{"formula": "amorphous Al2O3/bixbyite In2O3(001) interface with one nearby In atom replaced by Zn", "case": "3.9 Å from interface 1, on the bixbyite In2O3 side", "xc": "HISS", "remark": "one site in one model; shallow levels aren't counted", "thermodynamically stable charge state q at EF = Ev of bixbyite In2O3 [e]": 1, "stable defect charge at EF − E_VBM = Eg in bixbyite In2O3 [e]": -1}